Computed values

formula  space group  case  theory  formation enthalpy [eV atom⁻¹]  measured
RbTiF4  P4/mmm  -  r²SCAN+U  -3.51  -
NiEr3Si5  P-62m  -  DFT-r2SCAN  -0.60  -
PtZnTe2Br2  P3m1  -  r²SCAN+rVV10  -0.66  -
tetragonal CoBiO3  P4mm  -  DFT-r2SCAN  -1.26  -
PdFeRbF6  Pnma  -  r²SCAN+U  -2.36  -
IrPSe  R3  -  DFT-r2SCAN  -0.75  -
Cs5SeI3  P4/mmm  -  r²SCAN+rVV10  -1.57  -
Mn2VO5  Cc  -  r²SCAN+U  -2.16  -
Fe2MnB3  P21/c  -  DFT-r2SCAN  -0.32  -
Nb9O18I10  C2/m  -  r²SCAN+rVV10  -2.15  -
AgPt4NiCa4  Pmmm  no spin  DFT-r2SCAN  -0.78  -
Hg2ZnF6  R-3  -  DFT-HSE06  -1.75  -
YLaI3  C2/m  -  r²SCAN+rVV10  -1.37  -
tetragonal HfSrO3  -  -  DFT-PBE  -3.32  HfSrO3 (monoclinic): formation enthalpy -1827 kJ/mol
ScMn6GaSn5  P-6m2  -  DFT-r2SCAN  -0.18  -
NbTm3O7  Amm2  -  DFT-PBE  -3.34  -
Ni4Sb  I4/m  -  DFT-r2SCAN  -0.05  -
CsOH·4H2O  P1  -  DFT-r2SCAN  -1.13  -
Sc3Co2NiC3  Cccm  -  DFT-r2SCAN  -0.41  -
LaCrN3  C2/c  -  DFT-r2SCAN  -0.97  -
K3As11  R3  -  r²SCAN+rVV10  -0.25  -
Tl3NbSe4  I-43m  -  r²SCAN+rVV10  -0.68  -
LuLi4O2F3  R3m  -  DFT-HSE06  -3.00  -
K2PtH4  P42/mnm  -  DFT-r2SCAN  -0.49  -